Calculated properties

S substituting for Al at the Σ3 (111)[1-10] symmetric tilt grain boundary in CsCl-type NiAl, 1.76 solute atoms per nm²
functional: DFT (r2SCAN)
remark: not checked against measurements
most-stable-site segregation energy, bulk NiAl same-site reference, negative when bound: -0.96 eV

NbIr (P4/mmm), r2SCAN structure
functional: r2SCAN + Boltzmann transport with a constant mean free path
remark: this method missed its lab check; the lattice has imaginary phonons at 295 K in one or more functionals
apparent carrier concentration from the magnitude of the mean Hall coefficient at 295 K: 8.79 ×10²² cm⁻³
Hall mobility per nm of mean free path at 295 K: 1.21 cm² V⁻¹ s⁻¹

two-atom system of uncharged Ar and Fe in free space, zero of energy at infinitely separated atoms, lowest electronic state obtained
functional: scalar-relativistic CCSD(T)
remark: not checked against measurements
potential energy of interaction with the atoms 0.5 Å apart: 909.6 eV
potential energy of interaction with the atoms 0.6 Å apart: 523.1 eV
potential energy of interaction with the atoms 0.7 Å apart: 290.0 eV
potential energy of interaction with the atoms 0.8 Å apart: 167.2 eV
potential energy of interaction with the atoms 0.9 Å apart: 104.0 eV
potential energy of interaction with the atoms 1 Å apart: 69.22 eV

reduced-density amorphous InGaZnO4 (ρ = 5.24 g cm⁻³), O atom (bonded to 2 In and 1 Ga; 1.78 Å from the defect) at interstitial H (charge +1; as a hydroxyl; nearest metals In at 2.6 Å, In at 2.6 Å, In at 2.9 Å, Ga at 3.1 Å and In at 3.1 Å)
functional: DFT (r2SCAN)
remark: such values missed their lab check; a learned potential made the glass
¹⁷O C_Q: 3.52 MHz
EFG asymmetry parameter η: 0.25

an isolated pair of neutral Li and B atoms, lowest electronic state found, relative to the separate atoms
functional: scalar-relativistic PBE0
remark: not checked against measurements
potential energy of interaction with the atoms 0.25 Å apart: 306.2 eV
potential energy of interaction with the atoms 0.3 Å apart: 211.5 eV
potential energy of interaction with the atoms 0.35 Å apart: 149.6 eV
potential energy of interaction with the atoms 0.4 Å apart: 107.8 eV
potential energy of interaction with the atoms 0.45 Å apart: 79.27 eV
potential energy of interaction with the atoms 0.5 Å apart: 59.42 eV

aqueous conversion of [Cu(C3H4N2)2]⁺ (linear, singlet, ligand bound by 2 ring N, protonated at ring N ×2) to [Cu(C3H4N2)2(H2O)2]⁺ (seesaw, singlet, ligand bound by 2 ring N, protonated at ring N ×2), balanced by liquid water; ligand, in any protonation state: pyrazole
functional: ωB97M-V/SMD//B3LYP-D4 with 12 explicit outer waters and a learned potential's vibrations
remark: not checked against measurements; unsure by about 10 kJ/mol
ΔG°(25 °C): 3.0 kJ/mol

H2O adsorbed on bare amorphous Al2O3, coverage 0.90 per nm², intact
functional: rev-vdW-DF2//r2SCAN+rVV10
remark: not checked against measurements; one small patch, and a learned potential made the glass; at best metastable, as a reacted form is lower in r2SCAN+rVV10
adsorbate binding energy E_b (more negative = stronger binding): -1.19 eV

(101)-oriented alpha-cristobalite SiO2 with 4.9 Q3 Si-OH surface sites per nm², band of the torsion of OH bonded to Si (one mode per cell) at the reacting site after the step O-H* + HfBr4 → O-HfBr3* + HBr, supercell cross-section 1.6 nm²
functional: DFT (PBEsol)
remark: not checked against measurements; the product may have lower forms; rough, from few k-points
integrated IR absorption intensity per cell, summed over both in-plane polarisations: 99 km/mol

polar orthorhombic (Pca21) Hf0.5Zr0.5O2 with La on 12.5% of the cation sites and Ta on 12.5% of the cation sites, stress-free, one quasi-random Hf12Zr12La4Ta4O64 cell, uniform polarization reversal with the polar and spacer layers swapping roles
functional: r2SCAN+rVV10
remark: not checked against measurements; the polar phase is strongly distorted
total energy change on polarization reversal with the dopant configuration frozen: -14.5 meV per formula unit
P_sp (half the switching charge along c): 39.6 μC/cm²

fluorite CoSi2(110) with a flat, clean surface, single primitive cell in the surface plane, no lateral supercell
functional: r2SCAN + Boltzmann transport
remark: this method missed its lab check on pure metals; the bare face reconstructs in a wider cell
surface diffuseness 1 − p (0 = fully specular): 0.257
thickness-normalized surface resistivity contribution, Δρ·t per surface, thick film, current-direction average: 4.46 μΩ cm nm
one surface's contribution to (ρ − ρ_0)d in a thick film with current along [1-10]: 0.98 μΩ cm nm
one surface's contribution to (ρ − ρ_0)d in a thick film with current along [001]: 7.92 μΩ cm nm
1 - p, unrelaxed (0 for a specular surface): 0.234
Δρ·d per surface, thick-film limit, p = 0: 17.34 μΩ cm nm

trigonal Te, P on a lattice site
functional: hybrid DFT (HSE06)
r_min(P–Te), charge state q = -1: 2.49 Å
Δr(P) from the lattice site, q = -1: 0.06 Å

reaction Ru(EtCp)(dmpd)(g) + 14 (CH3)2NNH2(g) → Ru(s) + 14 CH3NCH2(g) + 14 HCN(g) + 24 H2(g), dmpd: 2,4-dimethylpentadienyl
functional: r2SCAN+rVV10//rev-vdW-DF2
remark: this method missed its lab check, putting depositions too far uphill
ΔE_el for the reaction: 30.76 eV
reaction free energy at 200 °C with each gas at 1 bar: -1.91 eV
reaction free energy at 300 °C with each gas at 1 bar: -7.27 eV
reaction free energy at 400 °C with each gas at 1 bar: -12.70 eV